Formula & System & Method & Remark & Gibbs free energy barrier at 25 °C (largest rise from the reactants or any preceding minimum) [kJ/mol] & per-bond log10 TST rate (rate in s⁻¹) for 1 M etchant at T = 25 °C \\
\hline
aqueous oxidation of the Si-Si bond of Si(OH)-Si under the dimer of a nine-atom cage cut from Si(100) and capped with H (a cluster model of silicon) by H2O2 & multistep oxidation in 1 M etchant with 3 extra explicit solvent waters & PBE0-D3(BJ)/SMD//B3LYP-D4 & this method missed its lab check & 77.6 & -0.8 \\